[RPBE] W adatom (single) on W(110), top layer W_3Ge in composition (remark: the same calculation in r2SCAN+rVV10 missed its lab check on metal adatoms; the added element's arrangement is assumed): adsorption energy from the free atom (negative if bound) = -5.476 eV
[GGA-PBEsol] chromium adatom on iridium (111) (remark: the same calculation in r2SCAN+rVV10 missed its lab check on metal adatoms): adsorption energy from the free atom (negative if bound) = -3.849 eV
[r2SCAN+rVV10] aluminum adatom on cobalt (0001) (remark: this method missed its lab check on metal adatoms): adsorption energy from the free atom (negative if bound) = -3.920 eV
[HSE06+D3(BJ)//r2SCAN+rVV10] single adatom of Mo on a one-layer-thick WS2 sheet (remark: the same calculation in r2SCAN+rVV10 missed its lab check on metal adatoms; functionals disagree on its spin): adsorption energy from the free atom (negative if bound) = -1.049 eV
[RPBE] single molybdenum adatom on Ta(110) whose surface layer is a quarter Ti (remark: the same calculation in r2SCAN+rVV10 missed its lab check on metal adatoms; the added element's arrangement is assumed): adsorption energy from the free atom (negative if bound) = -4.686 eV
[GGA-PBEsol] individual Mo adatom on Cu(100) in the presence of 0.25 ML of coadsorbed I (remark: the same calculation in r2SCAN+rVV10 missed its lab check on metal adatoms; the added element's arrangement is assumed): adsorption energy from the free atom (negative if bound) = -3.852 eV
[r2SCAN+rVV10] single Ti adatom on clean AlN(10-10) (remark: this method missed its lab check on metal adatoms; the adatom is metastable, as it's lower once it enters or rearranges the surface): adsorption energy from the free atom (negative if bound) = -3.651 eV
[r2SCAN+rVV10] a single Si adatom on Ti(0001) (remark: not checked against measurements): adsorption energy from the free atom (negative if bound) = -5.058 eV
[RPBE] single Sn adatom on clean TiN(100) (remark: the same calculation in r2SCAN+rVV10 missed its lab check on metal adatoms; the program warned about an electronic state): adsorption energy from the free atom (negative if bound) = -2.103 eV
[r2SCAN+rVV10] single Co adatom on one pseudomorphic layer of Pt grown on Ru(0001) (remark: this method missed its lab check on metal adatoms; the added element's arrangement is assumed): adsorption energy from the free atom (negative if bound) = -3.590 eV
[r2SCAN+rVV10] a single Al adatom on Al(110) (remark: this method missed its lab check on metal adatoms): adsorption energy from the free atom (negative if bound) = -3.742 eV
[RPBE] a single Ru adatom on two layers of pseudomorphic Nb on Mo(110) (remark: the same calculation in r2SCAN+rVV10 missed its lab check on metal adatoms; the added element's arrangement is assumed): adsorption energy from the free atom (negative if bound) = -5.501 eV